Calculated properties

Task: estimate the r²SCAN result for hafnium-site gallium (GaHf) in ordered Hf0.5Zr0.5O2 (P-1, triclinic) (atomically ordered alloy).
Answer: minimum Ga–O interatomic distance in charge state +1 1.93 Å and off-centre displacement of the Ga atom at charge +1 0.16 Å

Task: estimate the DD-RSH-CAM result for aluminum-site gallium (GaAl) in rhombohedral perovskite AlLaO3 (remark: this charge state isn't settled).
Answer: minimum Ga–O interatomic distance in charge state +2 1.82 Å and off-centre displacement of the Ga atom at charge +2 0.28 Å